DFT results

* orthorhombic In₅AlP₆ in Pmm2, Mg_In (site 2 of 3), site fraction 1/10: SCAN+rVV10 (remark: doubtful: it includes the strain energy of another functional's geometry) substitution energy 0.24 eV
* monoclinic Zn₅S₃Se₂ in C2: PBEsol mean electronic relative permittivity 6.616, long-wavelength refractive index (mean over directions) 2.572
* rhombohedral Ti₂Te₃ in R3̄, neutral V_Ti (8-fold site), 30-atom host supercell, Te-rich regime: r2SCAN formation energy -0.95 eV
* tetragonal ScAuAg in P4/nmm, (100) face, d_slab = 7.0 Å: HSE06 density of states within about 0.2 eV of the Fermi level 0.414 states/eV per atom
* Cs2CeCl6 in Fm-3m, (111) surface, 18.3 Å film: r2SCAN+D4 ionization potential 7.31 eV
* HfSn3S2Se6 in Pm: B1WC calculated widest gap near the Fermi level 0.427 eV, calculated gap between filled and empty levels 0.427 eV
* PdSe2 in Pa-3, Mg substituting for Pd, 1 in 8: PBEsol density of states within about 0.4 eV of the Fermi level 0.556 states/eV per atom
* orthorhombic CaCr₂B₆ in Immm, neutral Nᵢ, 27-atom supercell, elemental reference states: PET-OMat-S (machine-learned potential) formation energy 2.63 eV